Computed values

Calculations on the (110) surface of Cu1 Ta1 Zn2 in P4mm (film thickness 7.9 Å) with r²SCAN+D3(BJ) yield a workfunction of 4.4 eV.

Calculations on the (010) surface of Cu2 S4 Tl2 Zr1 in C2/m (film thickness 7.4 Å) with DFT (PBEsol) yield a valence band maximum below the vacuum level of 5.1 eV.

Calculations on Ti4RhAg in P4/mmm with SevenNet-0 (machine-learned potential) yield an E_f of -0.4 eV atom⁻¹.

Calculations on the (0001) surface of Er1 H3 O3 in P63/m (film thickness 7.0 Å) with MACE-MPA-0 (machine-learned potential) (remark: not the ground state) yield a surface energy γ of 0.6 J/m^2.

Calculations on a neutral Ag-on-Pd antisite (site 1 of 4) in Ag2 Fe1 Pd9 in P4/mmm (periodic cell with 24 atoms) with DFT (PBEsol) yield an average nearest-neighbor outward relaxation at the defect site of 0.009 Å and a displacement d_max of the most displaced host atom of 0.019 Å.

With SevenNet-l3i5 (machine-learned potential), we obtain for Co1 Cu1 Ti2 in P4mm (remark: doubtful: it relaxed to a cell whose proportions differ from the given one's by over 8%) a bulk modulus K of 198 GPa.

With HSE06 hybrid DFT, we obtain for Sb substituting for Zn in Cd2ZnWO6 in P21/c (1 in 4) a calculated highest occupied to lowest unoccupied eigenvalue gap of 0.000 eV.

With DFT (PBEsol), we obtain for Mo incorporated on the Pd sublattice in pyrite-type PdSe2 (substituted fraction x = 1/8) an energy of substitution of -0.3 eV.

Calculations on Ti4CrWGa4 in P4/m with TPSS (remark: doubtful: it includes the strain energy of another functional's geometry) yield a mixing energy relative to Ti2CrGa2 and Ti2WGa2 in the P4/mbm structure of -21.90 meV atom⁻¹.

With HSE06 hybrid DFT, we obtain for Ni1 Ru1 Sb2 Ti2 in I-42d a calculated minimum direct band gap of 0.974 eV.

With MEAM (force field), we obtain for the (100) surface of Cu3 Ni1 in I4/mmm (film thickness 8.9 Å) a surface energy γ of 1.5 J/m^2.

With DFT (PBEsol), we obtain for Cu incorporated on the Ag sublattice in Ag3 Pt1 in Pm-3m (substituted fraction x = 1/24) a D(E) averaged from about 0.4 eV below to about 0.4 eV above EF of 0.371 states/eV per atom.